Cl$_{2}$ on an AlN(0001) slab with NH$_{2}$ on three out of four top Al atoms and NH$_{3}$ on the others, molecular adsorption, coverage 1.00 nm⁻² by r2SCAN+rVV10 (remark: the slab has an unscreened polarization field) -> d$_{min}$(Cl_ads-N_surf) 2.27 angstrom, closest H···Cl hydrogen-bonding contact, surface N-H as donor 2.23 angstrom, largest Cl-Cl bond length change upon adsorption 0.177 angstrom